Simulation summary

Q: What does mBEEF give for IrWO5 (space group Amm2)?
A: The N(E) within ~0.4 eV of EF is 0.260 states/eV per atom.

Q: What does optB88-vdW give for a neutral Co vacancy (VCo) in rhombohedral RhCo2Al4 (space group No. 166) (28-site supercell)?
A: The N(E) within ~0.4 eV of EF is 0.490 states/eV per atom.

Q: What does GGA-PBEsol give for a Nb-on-Ta substitution (NbTa) in cubic TaNi3 (space group No. 223) (substitution level 1/8)?
A: The N(E) within ~0.4 eV of EF is 0.881 states/eV per atom.

Task: estimate the GGA-PBEsol result for tetragonal V2FeIr9 (space group No. 123) (remark: not the ground state).
Answer: N(E) within ~0.4 eV of EF 0.773 states/eV per atom, electron spin polarization in an energy window around EF 3.96 % and largest atomic spin magnetic moment 2.741 Bohr magnetons